According to PBEsol on r2SCAN+rVV10 geometries, a vacuum-separated ZrO2 (011) slab containing 8 cation layers and constructed from the monoclinic structure (space group P21/c) (3 H2O adsorbed on each surface per 38 Å² cell) (remark: the same calculation in r2SCAN+rVV10 missed its lab check) has a surface formation energy (mean of both faces, relative to the crystal and free H2O at 0 K) of -0.26 J m-2 and a total-energy change on adsorption per H2O added to the pristine slab (negative if stabilizing) of -1.377 eV.